formula & space group & system & theory & remark & result \\
\hline
α-quartz SiO2 & P3221 & S on O's site next to interstitial H, charge -1, C1 symmetry, local vibrational mode: the only one, mainly a stretch of Si-H & DFT (r2SCAN) & - & 1D anharmonic fundamental frequency along this mode 2179 1/cm; anharmonic wavenumber of the first overtone 4305 1/cm; anharmonic fundamental wavenumber with deuterium substituted for hydrogen 1573 1/cm; hydrogen-to-deuterium ratio of anharmonic vibrational wavenumbers 1.385; (ν$_{anh}$ − ν$_{harm}$)/ν$_{harm}$ -2.5 % \\
baddeleyite-type hafnia & - & Y incorporated on the Hf sublattice complexed with interstitial H, charge 0, C1 symmetry, local vibrational mode: the highest of 2, mainly a stretch of O-H & DFT (r2SCAN) & the neighbours' giving way would lower it by roughly 2% & 1D anharmonic fundamental frequency along this mode 3328 1/cm; anharmonic wavenumber of the first overtone 6455 1/cm; anharmonic fundamental wavenumber with deuterium substituted for hydrogen 2458 1/cm; hydrogen-to-deuterium ratio of anharmonic vibrational wavenumbers 1.354; (ν$_{anh}$ − ν$_{harm}$)/ν$_{harm}$ -5.5 % \\
wurtzite GaN & P63mc & Fe on Ga's site next to interstitial H, charge +1, C3v symmetry, local vibrational mode: the highest of 3, mainly a stretch of N-H & DFT (r2SCAN) & - & 1D anharmonic fundamental frequency along this mode 3284 1/cm; anharmonic wavenumber of the first overtone 6407 1/cm; anharmonic fundamental wavenumber with deuterium substituted for hydrogen 2424 1/cm; hydrogen-to-deuterium ratio of anharmonic vibrational wavenumbers 1.355; (ν$_{anh}$ − ν$_{harm}$)/ν$_{harm}$ -4.6 % \\
hafnium orthosilicate & I4$_1$/amd & interstitial H complexed with interstitial H, charge 0, C2 symmetry, local vibrational mode: the highest of 2, mainly a stretch of H-H & DFT (r2SCAN) & - & 1D anharmonic fundamental frequency along this mode 4228 1/cm; anharmonic wavenumber of the first overtone 8223 1/cm; anharmonic v = 0 → 1 transition wavenumber on deuteration of both H sites 3039 1/cm; hydrogen-to-deuterium ratio of anharmonic vibrational wavenumbers 1.391; (ν$_{anh}$ − ν$_{harm}$)/ν$_{harm}$ -5.2 % \\